Calculated properties

1. Ge33Se51Te16 glass: r2SCAN+rVV10 (remark: a learned potential made the glass) mass density ρm 4.532 g/cm3, Young's modulus 18.2 GPa, average coordination number Z 2.66, mean bond length 2.444 angstrom, formation energy per atom (E_form) -0.143 eV/atom
2. Si39C33H28 glass (mass density 1.916 g cm⁻³): r2SCAN meta-GGA (remark: a learned potential made the glass) total dielectric constant (electronic + ionic) 6.85
3. 24.7Ga2O3–34.2ZnO–28.8SnO2–12.3In2O3 glass (mol%): r2SCAN+rVV10 (remark: a learned potential made the glass) mass density ρm 6.046 g/cm3, Young's modulus 115 GPa, average cation coordination number 5.05, mean bond length 2.018 angstrom, formation energy per atom (E_form) -1.82 eV/atom
4. amorphous In48Sn33W19 oxide: r2SCAN meta-GGA (remark: a learned potential made the glass) total dielectric constant (electronic + ionic) 16.4
5. amorphous Sn50In36Ga14 oxide: r2SCAN meta-GGA (remark: a learned potential made the glass) total dielectric constant (electronic + ionic) 15.4
6. Ge22In6Se72 glass: r2SCAN+rVV10 (remark: a learned potential made the glass) mass density ρm 4.332 g/cm3, Young's modulus 16.6 GPa, average coordination number Z 2.63, mean bond length 2.425 angstrom, formation energy per atom (E_form) -0.201 eV/atom
7. 84.4HfO2–9.2Y2O3–6.4La2O3 glass (mol%): r2SCAN+rVV10 (remark: a learned potential made the glass) mass density ρm 8.334 g/cm3, Young's modulus 124 GPa, average cation coordination number 6.39, mean bond length 2.184 angstrom, formation energy per atom (E_form) -3.77 eV/atom
8. 57.1SiO2–14.3Al2O3–28.6TiO2 glass (mol%): r2SCAN+rVV10 (remark: a learned potential made the glass) mass density ρm 2.655 g/cm3, Young's modulus 74.7 GPa, average cation coordination number 4.26, mean bond length 1.723 angstrom, formation energy per atom (E_form) -3.07 eV/atom